{"formula": "amorphous SiO2 with 4.1 OH per nm²", "case": "reaction MoF6 → MoF5* + F* at a full inhibitor layer of trimethoxy(propyl)silane (bound by Si(nPr)(OMe)3 + H* → SiC5H13O2* + CH4O; 2.8 per nm²), less one molecule per cell,, 1.45 nm² cell", "xc": "rev-vdW-DF2//r2SCAN+rVV10", "remark": "not checked against measurements; an unconfirmed saddle; one patch of a glass that a learned potential made; the slab has a lower form", "transition-state energy (relative to the separated reactants) [eV]": 0.39, "activation barrier (from the adsorbed state) [eV]": 0.83}
{"formula": "reaction Co(tmeda)Cl2* + SiCl3* → Co(tmeda)Cl* + SiCl4* on Co/Si-terminated CoSi(100)", "case": "tmeda: tetramethylethylenediamine", "xc": "optB88-vdW//rev-vdW-DF2", "remark": "the same calculation in rev-vdW-DF2 missed its lab check; the saddle has no imaginary mode on a rigid slab; the barrier may be far too high, as the path may not begin at the reactant's lowest pose", "activation barrier from the separately adsorbed reactants [eV]": 1.95}
{"formula": "β-Si3N4(0001) with 6.0 Si-H and 6.0 NH per nm²", "case": "surface Si atom (bonded to H and 3 N; 0.1 Å below the surface's top heavy atom; one of 9 alike)", "xc": "r2SCAN+rVV10", "bond length Si-H [Å]": 1.48, "shortest bond length Si-N [Å]": 1.71, "longest bond length Si-N [Å]": 1.73}
{"formula": "the gas-phase dissociation VI⁺ → V + I⁺", "xc": "ωB97M-V//ωB97X-D3(BJ)", "remark": "not checked against measurements; includes a large, rough spin-orbit shift; a ground state's spin is unsure", "dissociation energy at 0 K [eV]": 5.92}
{"formula": "amorphous In-Ga-Zn oxide (In:Ga:Zn = 5:1:6)", "case": "In atom (bonded to 5 O; 3.23 Å from the defect) at an O vacancy holding two H (charge +2; as one H on metal and a hydroxyl; the missing O was bonded to 1 In, 1 Ga and 1 Zn; nearest metals Zn at 1.7 Å, Ga at 2.0 Å, In at 2.8 Å, Zn at 3.3 Å and Zn at 3.3 Å)", "xc": "r2SCAN", "remark": "not checked against measurements; a learned potential made the glass; without the cell's charged background, about 0.2 eV higher per unit of positive charge; with the core hole its sign may differ", "initial-state In 1s binding-energy shift (relative to its element's mean in the defect-free film) [eV]": 0.14, "initial-state In 1s binding-energy shift (relative to the same atom without the defect) [eV]": 0.12}
{"formula": "one Ag atom on free-standing monolayer h-BN with a 21.8° tilt boundary of pentagons and heptagons, with B-B bonds", "xc": "rev-vdW-DF2 on r2SCAN+rVV10 geometries", "remark": "not checked against measurements", "barrier to pass through the sheet from where it lands (from above) [eV]": 5.47, "barrier to pass through the sheet from where it lands (from below) [eV]": 5.16}
{"formula": "oxygen vacancy in a TiN(001)/a-Ta2O5/TiN(001) electrode stack", "case": "2.1 Å from the electrode's outer plane at interface 1, at a site bonded to 2 Ta + 1 Ti, 8.6×10¹³ per cm²", "xc": "HSE06", "remark": "one site in one model; only its sign was checked against measurements", "shift of the electron barrier (positive if the effective work function rises) [eV]": -0.16}
{"formula": "InGaZnO4 in the amorphous state", "case": "O atom (bonded to 2 In, 1 Ga and 1 Zn; 2.58 Å from the defect) at an O vacancy holding one H (charge +1; as H on metal; the missing O was bonded to 2 In and 2 Zn; nearest metals In at 2.0 Å, Zn at 2.2 Å, Zn at 2.2 Å, In at 2.6 Å and Zn at 3.2 Å)", "xc": "LAK on r2SCAN geometries", "remark": "such values missed their lab check; a learned potential made the glass", "quadrupole coupling C_Q of ¹⁷O [MHz]": -2.43}